Calculated properties

DD-PBE0 on HSE06 geometries run on diamond-cubic Ge, B_Ge–Va_Ge, at the measured lattice, charge 0, spin 1/2, about Cs symmetry, nucleus: Ge with 3 Ge at 2.45 to 2.47 Å, with the most spin (remark: sensitive to the k-mesh; rough, as it's sensitive to the k-mesh; the isotropic part lacks core polarization) finished: isotropic ⁷³Ge hyperfine coupling a = -154 MHz, axial ⁷³Ge hyperfine coupling b (A∥ = a + 2b) = -16.4 MHz
ωB97M-V/C-PCM//B3LYP-D4 with no outer waters run on [Ga(H2O)6]³⁺(aq) + C3H3NS(aq) ⇌ [Ga(C3H3NS)(H2O)5]³⁺(aq) + H2O, ligand, in any protonation state: thiazole (remark: the same calculation in ωB97M-V/SMD missed its lab check) finished: log10 of the binding constant at 25 °C = 5.4
r2SCAN+rVV10 run on tetragonal polymorph of HfO2 (P42/nmc) with cerium replacing 18.8% of the host cations, stress-free, one quasi-random Hf26Ce6O64 cell (remark: the tetragonal cell is distorted, and is tetragonal only on average) finished: effective coordination number of Ce = 7.6, mean bond length of Ce = 2.311 Å, effective coordination number of Hf = 6.6, mean bond length of Hf = 2.135 Å, effective coordination number of O = 3.4, mean bond length of O = 2.161 Å
PBEsol on r2SCAN+rVV10 geometries run on substrate-free Hf0.5Zr0.5O2 film 2 cation layers thick, cut parallel to the (100) plane of the non-polar Pbcn crystal, indexed on a 4.9 × 5.7 × 5.2 Å cell, Hf and Zr in alternate planes, bare (remark: not checked against measurements) finished: energy of the crystal that it was cut from relative to the bulk monoclinic (P21/c) phase = 146.2 meV per cation
transition-state theory on r2SCAN+rVV10 run on a-SiN:H with 20 at.% H (Si44N62H26 model), reaction Si-N + NH3 → Si-NH2 + H-N of one molecule with one Si-N bond, at one 1.78 Å bond picked for a low transition state, with the attacked Si bonded to 1 H and 3 N, and the leaving N to 3 Si at angles of 107° and 120° to the bond (remark: not checked against measurements; the glass is a bond-switching model; may be several orders of magnitude too high; rough, as the saddle's unstable mode wasn't resolved; no tunnelling or back reaction) finished: log10 of the rate constant in s⁻¹ (once the molecule is beside the bond, 25 °C) = 11.0, log10 of the rate per bond in s⁻¹ (in equilibrium with the gas at 1 bar, 25 °C) = -3.5
HISS run on InGaZnO4 in P2/m, Ag on Ga's site, with its cations ordered, net spin 1 μB at charge -1 and 0 μB at charge -2 (remark: this method missed its lab check) finished: transition level above valence band (-1/-2) = 3.14 eV, transition level below conduction band (-1/-2) = 0.90 eV
scalar-relativistic r2SCAN run on an isolated pair of neutral Ni and Ga atoms, lowest electronic state found finished: energy of the next electron configuration found above the lowest (0.25 Å apart) = 0.05 eV, energy of the next electron configuration found above the lowest (0.5 Å apart) = 0.83 eV, energy of the next electron configuration found above the lowest (0.8 Å apart) = 0.89 eV, energy of the next electron configuration found above the lowest (1 Å apart) = 0.37 eV, energy of the next electron configuration found above the lowest (1.1 Å apart) = 0.04 eV, energy of the next electron configuration found above the lowest (1.2 Å apart) = 0.52 eV
r2SCAN meta-GGA run on LaZn5 intermetallic in P6/mmm, No. 191 finished: lattice constant a = 5.427 Å, lattice constant c = 4.200 Å [observed: a = 5.416, c = 4.217 Å (D2d)]
rev-vdW-DF2 run on dissociation of adsorbed SiCH3 into adsorbed CH3 and Si on C-precovered Mo(110) (12.5 C atoms per nm²), 1.12 nm² cell (remark: this method missed its lab check on clean surfaces' barriers; the surface itself rearranges; the layer rearranges into a lower form than its reference; the layer has a lower arrangement that the search missed; the barrier may be too high, as the path starts above the reactants' lowest state; counts from the reactant's rearranged layer; the top may be too high, as its layer is in a higher form than the reactant's; may include a further rebuilding of the surface; the barrier may be too low, as DFT didn't follow the whole path) finished: activation barrier from the adsorbed reactant = 1.63 eV
rev-vdW-DF2 run on CH3CH* + O* → CH2CH* + OH* on Ni(111) finished: C-H distance in the transition state (breaking bond) = 1.50 Å, H-O distance in the transition state (forming bond) = 1.34 Å, magnitude of the transition state's imaginary frequency (rigid slab) = 1580 cm-1, net Bader charge on the adsorbate in the transition state = -1.06 e, zero-point correction to the forward barrier = -0.18 eV
r2SCAN meta-GGA run on diamond cubic Si in Fd-3m, S on Si's site next to interstitial Ni, net spin 1 μB at charge +1 and 0 μB at charge 0, in a metastable form at charge +1 (remark: it has rearranged away from the named sites; such values missed their lab check) finished: emission width at 0 K (electron capture at charge +1) = 0.11 eV
r2SCAN+rVV10//rev-vdW-DF2 run on loss of one H atom from adsorbed ScHCl2 to the Al/Sc-terminated Al3Sc(111) surface, leaving ScCl2* and H* (remark: the same calculation in rev-vdW-DF2 missed its lab check) finished: activation barrier from the adsorbed reactant = 0.21 eV
HSE06 hybrid DFT run on α-quartz O2Si, B_Si–F_i, charge -1, spin 1/2, about C1 symmetry finished: net spin on all the B atoms = 0.00 electrons, net spin on all the F atoms = 0.00 electrons, net spin on all the O atoms = 1.02 electrons, net spin on all the Si atoms = -0.03 electrons
r2SCAN meta-GGA run on cadmium telluride (CdTe) in F-43m, No. 216, coherent twin interface on the (111) plane, a rotation twin, with 10×10²⁰ free holes per cm³ (remark: not checked against measurements) finished: fault energy = 5.4 mJ/m²
ωB97M-V/C-PCM//B3LYP-D4 run on splitting of Ga(OH)2(H2O)-NHGa(OH)2(H2O) (model cluster for GaN) at its Ga–N bond by aqueous HF with two etchant molecules taking part, 3 further explicit waters, etchant at 1 mol/L, its parts already together, a path on which the metal first binds the new group (remark: this method missed its lab check; rough, as its top isn't a saddle; the metal has fewer neighbors than in many solids, so may react far more easily than its film; the metal may hold too few waters; ωB97M-V's barriers on metals are below measured ones; forms with a further bridge, which can be much lower, were left out) finished: Gibbs energy barrier at 25 °C (largest rise from the reactants or any minimum reached first) = 64.8 kJ/mol, log10 of the Eyring rate per bond in s⁻¹ (25 °C, 1 mol/L of preassociated etchant) = 1.4
rev-vdW-DF2 run on Rh(CH3)(PF3)2* + H* → Rh(PF3)2* + CH4* on Rh(111) (remark: this method puts whole depositions too far uphill) finished: reaction energy (each species adsorbed separately) = -0.02 eV